Task: estimate the HSE06 result for cesium replacing rubidium in vacancy-ordered double perovskite Rb₂SnBr₆ (substituted fraction x = 1/8).
Answer: computed electronic gap between occupied and empty levels 2.393 eV

Task: estimate the PBEsol result for CdSnSb₂ (space group I4̄2d, #122) (with +0.75% equibiaxial strain applied parallel to (001)).
Answer: computed electronic gap between occupied and empty levels 0.024 eV

Task: estimate the PBEsol result for a neutral mercury interstitial in CdHg₂SeTe₂ (space group P3m1, #156) (24-atom simulation cell).
Answer: computed electronic gap between occupied and empty levels 0.000 eV

Task: estimate the PBE+D3(BJ) result for carbon replacing nitrogen in AlIn₃NSb₃ (space group R3m, #160) ((0001) biaxial strain ε_∥ = +1.2% (ordered-cell indexing), 1 of 4 sublattice sites).
Answer: computed electronic gap between occupied and empty levels 0.000 eV

Q: What does PBE+D3(BJ) give for a two-dimensional structure of ZnSnBr₆?
A: The computed electronic gap between occupied and empty levels is 1.958 eV.

Q: What does HSE06 give for silicon replacing gallium (site 4 of 6) in Ga₆PAs₅ (space group P3m1, #156) (substituted fraction x = 1/18)?
A: The computed electronic gap between occupied and empty levels is 0.000 eV.

Q: What does HSE06@PBE give for a neutral F interstitial in ZnWO4 (space group P2/c) (24-atom cell)?
A: The computed electronic gap between occupied and empty levels is 2.842 eV, the net spin magnetisation per cell is 1 μ_B and the maximum local spin moment is 0.417 μ_B.

Task: estimate the PBEsol result for Sb substituting for Hg (next to 1 S and 3 Se) in Hg2SSe (space group P3m1) (1 in 16).
Answer: computed electronic gap between occupied and empty levels 0.000 eV